At the BLYP level, monoclinic ZrCl4 (P2/c, monoclinic) (remark: it relaxed far from the starting structure) shows a computed bandgap energy of 3.69 eV.

At the HSE06+D3 level, orthorhombic FeOCl (Pmmn, orthorhombic) shows a computed minimum vertical gap between the valence and conduction bands of 3.32 eV.

At the r2SCAN level, hcp Dy (P63/mmc, hexagonal) shows a longitudinal sound velocity of 3.13 km/s, a transverse elastic wave velocity of 1.88 km/s and a Debye characteristic temperature of 194 K. In the lab, Dy (P63/mmc) shows a longitudinal speed of sound of 2.96 km/s (298 K), a transverse speed of sound of 1.7 km/s and a Debye temperature of 186 K.

At the MS2 level, ilmenite-type MgSiO3 shows an elastic constant C33 of 371 GPa, an elastic constant C44 of 108 GPa and an elastic constant C66 of 156 GPa. Experimentally, it has a C33 of 382 GPa (ilmenite structure, 298 K), a C44 of 106 GPa (ilmenite, single crystal) and a C66 of 152 GPa (ilmenite, single crystal).

According to revTPSS, C15 ZrMo2 (Fd-3m, cubic) has a net magnetization of 0.00 μB/atom.

At the SCAN level, SrO2 (I4/mmm) shows a lattice parameter a of 3.525 Å and a lattice parameter c of 6.652 Å. As measured, SrO2 (I4/mmm) has a = 5.03 Å (CaC2 type, larger face-centred tetragonal cell).

At the MS2 level, hedenbergite (CaFeSi2O6) shows a net magnetization of 0.00 μB/atom.

According to LC-ωPBE, rhombohedral SbI3 (R-3) (on the r2SCAN+rVV10 structure) has a computed minimum vertical gap between the valence and conduction bands of 6.65 eV. Measurements on it find a band gap of 2.3 eV.